gas-phase ligand exchange Mo((CH3)3CN)2(N(CH3)2)2 + Si2H6 → MoH((CH3)3CN)2(N(CH3)2) + CH3N(CH3)SiH2SiH3 by transition-state theory with Eckart tunneling on r2SCAN-D4//ωB97X-D3(BJ) (remark: not checked against measurements) -> common logarithm of the high-pressure limiting rate coefficient in cm³ molecule⁻¹ s⁻¹ at 100 °C -23.2, common logarithm of the high-pressure limiting rate coefficient in cm³ molecule⁻¹ s⁻¹ at 200 °C -21.9, common logarithm of the high-pressure limiting rate coefficient in cm³ molecule⁻¹ s⁻¹ at 300 °C -20.9, common logarithm of the high-pressure limiting rate coefficient in cm³ molecule⁻¹ s⁻¹ at 400 °C -20.3
H-terminated Si₀.₅Ge₀.₅(100)-(2×1) (one H per dimer atom) after adsorption of 3.3 O atoms/nm², removal of one surface atom as SiO(g), A = 1.23 nm² per surface cell by RPBE//r2SCAN+rVV10 (remark: not checked against measurements; a rebuilt layer, which a real surface needn't reach; an upper bound; one random arrangement of the alloy) -> E_removal (easiest site found, any ligands from the surface) 2.88 eV
loss of one H atom from adsorbed CH₃NCH to the surface, forming CH₃NC* and H*, on Al-terminated RuAl(100) by r2SCAN+rVV10//rev-vdW-DF2 (remark: the same calculation in rev-vdW-DF2 missed its lab check) -> ETS − EIS, with the adsorbed reactant as initial state 1.03 eV
InGaZnO₄ (amorphous), O atom (bonded to 1 Ga and 3 Zn; 3.18 Å from the defect) at interstitial H (charge +1; as a hydroxyl; nearest metals Ga at 2.3 Å, Zn at 2.6 Å, In at 2.8 Å, In at 2.9 Å and In at 3.0 Å) by DFT (r2SCAN) (remark: not checked against measurements; a learned potential made the glass; includes a lasting rearrangement of the glass; without the cell's charged background, about 0.2 eV higher per unit of positive charge; with the core hole its sign may differ) -> ΔEB(O 1s, initial state) with respect to the pristine-film O average 0.23 eV, O 1s BE shift (initial state only, same atom, defective minus pristine) -0.55 eV
Ru (0001), bare, reaction [CH3S]* + HfCp(NMe2)3 → NMe2* + [CH3S]Hf(C5H5)(NMe2)2 (HfCp(NMe2)3 = (cyclopentadienyl)tris(dimethylamido)hafnium) at a full inhibitor layer of methanethiol (bound by MeSH → CH3S* + ½ H2; 6.3 per nm²), slab cell with a surface area of 1.57 nm² by optB88-vdW//r2SCAN+rVV10 (remark: not checked against measurements; from a constrained structure, not a true saddle) -> transition-state energy relative to the separated reactants 2.58 eV, surface reaction barrier starting from the adsorbed state 3.41 eV
bare AlN(10-10), band of the symmetric Si-C stretch of CH3 bonded to Si (mixed with the skeletal bend at Al bonded to four N; one mode per cell) at the reacting site after the step SiMe3(NMe2) → SiMe3* + NMe2*, A_cell = 0.9 nm² by DFT-PBEsol (remark: the product may have lower forms) -> harmonic vibrational wavenumber ν̃ 631 cm^-1
amorphous Si3N4 with 4.3 NH2 and 4.3 NH per nm², carrying the product of N-H* + Ru(EtCp)(dmpd) → N-Ru(EtCp)* + Hdmpd, reaction Ru(EtCp)* + H2 → RuH(EtCp)* + H* (with that H on an atom that held the fragment), 1.16 nm² cell, gas at 10 Pa by transition-state theory on optB88-vdW//r2SCAN+rVV10 (remark: not checked against measurements; a higher saddle may lie on the way; an unconfirmed saddle; from a constrained structure, not a true saddle; includes a rearrangement of the surface; its edge-sharing tetrahedra may be unusually reactive; one patch of a glass that a learned potential made; the precursor's own reaction is doubtful; the reference surface relaxed to a lower form; the slab has a lower form) -> Arrhenius activation energy of the surface reaction starting from the adsorbed state at 250 °C 0.98 eV, log10 of the rate constant from the adsorbed state in s⁻¹ at 250 °C 3.5, log10 of the forward rate per site in s⁻¹ at 250 °C, ignoring the reverse reaction -5.6
Nb₃Si₂ (P4/mbm), cell and coordinates from the r²SCAN meta-GGA by PBEsol + Boltzmann transport with a constant mean free path (remark: not checked against measurements) -> [ρ(B) − ρ(0)]/ρ(0) (orbital, B ⊥ J, mean of three axes, Bλ = 100 T nm) 2.2 %, [ρ(B) − ρ(0)]/ρ(0) (orbital, B ⊥ J, mean of three axes, Bλ = 1000 T nm) 40 %, three-axis-averaged longitudinal orbital magnetoresistance at Bλ = 100 T·nm 1.0 %, three-axis-averaged longitudinal orbital magnetoresistance at Bλ = 1000 T·nm 15 %
carbon-doped oxide (SiCOH) with two CH3 for every three Si (amorphous Si₂₇C₁₈O₄₅H₅₄ model), reaction Si-O + HBr → Si-Br + H-O of one molecule with one Si-O bond, r(Si–O) = 1.64 Å, θ(Si–O–Si) = 134°, one bond selected for low E_product, attacked Si CN = 3 (O) + 1 (C), leaving O CN = 2 (Si) by PBE0-D3(BJ) on r2SCAN+rVV10 geometries (remark: the glass is a bond-switching model) -> calculated HOMO–LUMO gap at Γ of the initial molecule-free cell 7.88 eV, calculated Γ-point band gap of the supercell in the pre-reaction complex 7.58 eV, calculated supercell bandgap at the Γ point in the transition state 6.76 eV, calculated zone-center band gap of the reacted supercell 7.62 eV
two-atom system of uncharged Na and Au in free space, lowest-energy state found, μ > 0 for Au(δ+) polarity by scalar-relativistic r2SCAN -> dipole moment function μ(R) at R = 0.25 Å -2.19 D, dipole moment function μ(R) at R = 0.3 Å -2.81 D, dipole moment function μ(R) at R = 0.35 Å -2.77 D, dipole moment function μ(R) at R = 0.4 Å 0.00 D, dipole moment function μ(R) at R = 0.45 Å 0.54 D, dipole moment function μ(R) at R = 0.5 Å 1.64 D
Cu2O(100) with 5.6 bridging OH per nm² (a model of copper's native oxide), tetrakis(ethylmethylamido)hafnium adsorbed, 1.43 nm² cell by transition-state theory on HSE06-D3(BJ)//r2SCAN+rVV10 (remark: not checked against measurements) -> Arrhenius parameter Ea of molecular desorption at 250 °C 1.53 eV, log10 k_des (k_des in s⁻¹) for desorption of the intact molecule at 150 °C 3.5, log10 k_des (k_des in s⁻¹) for desorption of the intact molecule at 250 °C 7.0, log10 k_des (k_des in s⁻¹) for desorption of the intact molecule at 350 °C 9.3, log10 k_des (k_des in s⁻¹) for desorption of the intact molecule at 450 °C 11.0
rutile SnO₂ (P4₂/mnm), point defect Ru_Sn by DFT (r2SCAN) (remark: this charge state isn't settled) -> Ru–O nearest-neighbour bond length for charge +2 1.94 Å, Ru off-site displacement, q = +2 0.00 Å
loss of one H atom from adsorbed CH₃C(CH₂)CH₃ to the surface, forming CH₃C(CH)CH₃* and H*, on Si-terminated TaSi₂(101̄2) by rev-vdW-DF2 (remark: this method missed its lab check) -> ETS − EIS, with the adsorbed reactant as initial state 0.73 eV, apparent activation energy relative to the gas-phase reactant -0.20 eV
fluorinated (111)-oriented bixbyite In₂O₃ surface with 3.4 × 10¹⁴ bridging F atoms/cm², etch step *InF2 + *O + HF(g) + HF(g) → *InF2-F + *O-H + HF(g) (HF splitting its H-F bond over InF2 and O, with a second HF as the proton's relay), 1.78 nm² slab model by HSE06-D3(BJ)//r2SCAN+rVV10 (remark: not checked against measurements; no saddle was found; the barrier from the intact adsorbed state is unknown) -> overall Ea (max. rise from any state to a later one, incl. desorption) 0.65 eV
bare (110)-oriented molybdenum surface, Si atom (in SiH3; bonded to 3 H, and to 3 Mo of the surface) of the adsorbed product of the step SiH3(NiPr2) → SiH3* + NiPr2*, at a coverage of 0.89/nm² by RPBE ΔSCF on r2SCAN+rVV10 geometries (remark: its lab check passed, but had no case like this; the product may have lower forms) -> Si 2p3/2 core-electron binding energy (CEBE) from EF on a scale anchored to one measured line 99.75 eV
TaAs (I4₁md), freestanding NW (wire axis ∥ [110], D = 0.6 nm), 8 atoms/cell, cell formula Ta₄As₄, 300 K, I ∥ wire axis by PBEsol on rescaled r2SCAN geometries (remark: not checked against measurements; partly reconstructed from the ideal cut) -> Sharvin conductance 3.00 G₀, ballistic conductance per unit cross-sectional area 0.824 ×10¹⁵ S/m², ballistic conductance per unit area normalised by its bulk value 18.8, electrical conductivity normalized to the bulk value for the same constant relaxation time 30.5
an adlayer of atomic C on N/Ti-terminated TiN(100), 1.07 nm² cell by optB88-vdW//rev-vdW-DF2 (remark: not checked against measurements; the surface itself rearranges) -> average formation energy per adsorbate with respect to CH₄ and H₂ gases, 5.6 adsorbates/nm² 3.29 eV, average formation energy per adsorbate with respect to CH₄ and H₂ gases, 9.3 adsorbates/nm² 3.44 eV, average formation energy per adsorbate with respect to CH₄ and H₂ gases, 11.2 adsorbates/nm² 3.53 eV
TiSi (Pnma), point defect Pt_Ti by LAK + defect scattering theory (remark: not checked against measurements; only the initial slope, as a whole at.% may add far less) -> direction-averaged residual resistivity per atomic percent in the dilute limit 204 μΩ cm per at.%
[Ni(C₂H₃O₂)(H₂O)₅]⁺(aq), octahedral, triplet, ligand bound by 1 carboxyl O; ligand, in any protonation state: acetate by B3LYP-D4/C-PCM with no outer waters -> highest harmonic vibrational frequency 3825 cm^-1
wurtzite Ga0.75Sc0.25N with O on 6.25% of the anion sites and compensating vacancies on 2.08% of the cation sites, stress-free, one quasi-random Ga35Sc12N45O3 cell, uniform polarization reversal through the layered hexagonal structure by DFT (LDA) -> Psp (half the switching charge along c) 119.2 μC/cm²
homogeneous gas reaction in which SiCl(CH₃)₃ and SiH₂Cl₂ swap ligands to yield SiCl₂(CH₃)₂ and SiH₂ClCH₃ by PW6B95-D3(BJ)//ωB97X-D3(BJ) (remark: not checked against measurements) -> enthalpic barrier at 298 K from infinitely separated reactants along the singlet reaction path 216.6 kJ mol⁻¹
gaseous Mo(NtBu)Cl, name: (tert-butylimido)chloromolybdenum by ωB97X-D3(BJ) -> ZPE 3.487 eV
sphalerite-structure GaN:Yb (16.7 at.% of cations), cell and ions relaxed to zero stress, single Ga₄₀Yb₈N₄₈ SQS cell by r2SCAN+rVV10 (remark: the same calculation in HSE06 missed its lab check; 4f levels left out) -> calculated bandgap (counting any defect levels) 2.3 eV
gaseous In(vinyl)⁺, doublet, cation of: vinylindium by ωB97X-D3(BJ) -> centre-to-ligand In–C distance 2.281 Å
oxygen vacancy in amorphous Ga–Zn–O (Ga:Zn = 1:5), realization no. 1 of the 150-atom cell, electron chemical potential at the CBM, atomic reference ½O₂ by HSE06 (relaxed in HSE06) (remark: a learned potential made the glass; not checked against measurements; the highest saddle's energy is only estimated) -> sum of the lowest formation energy and the long-range migration barrier, charge +2 4.22 eV
aqueous [Co(C₃H₄N₂)₂(H₂O)₄]²⁺ ion, octahedral, quartet, ligand bound by 2 ring N, protonated at ring N ×2; ligand, in any protonation state: pyrazole by ωB97M-V/SMD//B3LYP-D4 with no outer waters -> E(HOMO) -9.665 eV, E_LUMO (possibly a diffuse state) 0.416 eV, continuum solvation free energy ΔG_solv -788.2 kJ mol⁻¹, electric dipole moment μ (centre-of-mass origin) 13.63 D
interstitial H near the Si(001)/Si₄O₅N₂ interface, 1.3 Å deep in the Si from interface 1, bonds to 1 Si at charge +1 vs. 1 Si at charge -1 by HISS (remark: one site in one model; shallow levels aren't counted; includes a wider rearrangement of the stack; its depth differs with its charge) -> charge state of lowest formation energy with EF at the silicon valence band edge 1 e, equilibrium defect charge for the Fermi level at EC of Si -1 e
a-In–Ga–Zn–O with cation ratio In:Ga:Zn = 1:3:2, O atom (neighbours Ga at 1.82 Å (which has 4 O), Zn at 2.03 Å (4 O), In at 2.13 Å (5 O), Zn at 2.37 Å (5 O)), quenched configuration 4, free of defects, after an energy-lowering rearrangement, broadening width 1 eV, measured ZnO peak used as the energy calibration standard by LAK with a full core hole on r2SCAN geometries (remark: such values missed their lab check; a learned potential made the glass) -> rising-edge energy at 0.25 Mb in the O K-edge absorption spectrum 532.24 eV, centroid energy of the O K-edge absorption spectrum between 528 and 548 eV 538.40 eV, O K-edge XANES peak energy (peak 1 of 3) 534.3 eV, absorption peak position E_peak at the O K edge (peak 2 of 3) 537.5 eV, O K-edge XANES peak position (peak 3 of 3) 539.3 eV
amorphous oxide of Ga and Zn in the atomic ratio 2:1, O atom (bonded to 2 Ga and 1 Zn; 3.53 Å from the defect) at interstitial H (charge -1; as H on metal; nearest metals Ga at 1.6 Å, Ga at 2.1 Å, Ga at 2.9 Å, Zn at 3.1 Å and Zn at 3.2 Å) by DFT (r2SCAN) (remark: such values missed their lab check; a learned potential made the glass; usually not the lowest form at this charge; includes a lasting rearrangement of the glass) -> C_Q(¹⁷O) 3.77 MHz, asymmetry ηQ of the quadrupole coupling tensor 0.72
a-In–Ga–Zn–O with cation ratio In:Ga:Zn = 10:1:1, O atom (bonded to 4 In; 3.13 Å from the defect) at an O vacancy holding one H (charge +1; as H on metal; the missing O was bonded to 4 In; nearest metals In at 2.2 Å, In at 2.2 Å, In at 2.3 Å, In at 2.3 Å and In at 3.4 Å) by DFT (r2SCAN) (remark: such values missed their lab check; a learned potential made the glass) -> C_Q(¹⁷O) -1.85 MHz, asymmetry ηQ of the quadrupole coupling tensor 0.23
surface reaction Si₃H₈_ads + F_ads → SiH₃SiH₂SiH₂_ads + HF_ads on Ru/Si-terminated CsCl-structure RuSi(110) by harmonic transition-state theory on RPBE//rev-vdW-DF2 (remark: an adsorbate has partly split) -> log10 of the reverse reaction rate per site in s⁻¹ at unit coverages and 300 °C 6.3
Hf–O bond cleavage in Hf(OH)₃-OHf(OH)₃ (a cluster model of HfO₂) by Cl⁻ in aqueous solution, 3 additional explicit water molecules, 1 M etchant, pathway in which the metal first binds the incoming group by ωB97M-V/C-PCM//B3LYP-D4 (remark: this method missed its lab check; includes the metal's uptake of water; the metal may hold too few waters; forms with a further bridge, which can be much lower, were left out) -> free energy of the pre-reaction complex with respect to the isolated reactants at 25 °C -129.2 kJ mol⁻¹, Gibbs free energy of the first transition state (Hf-Cl bond formation) relative to the separated reactants at 25 °C -108.2 kJ mol⁻¹, ΔG of the intermediate vs. separated reactants (bond intact, new ligand other than H2O on the metal, 25 °C) -156.2 kJ mol⁻¹, Gibbs free energy of TS2 (Hf–O bond cleavage) relative to the separated reactants at 25 °C -84.0 kJ mol⁻¹, ΔG of the product complex vs. separated reactants (25 °C) -98.1 kJ mol⁻¹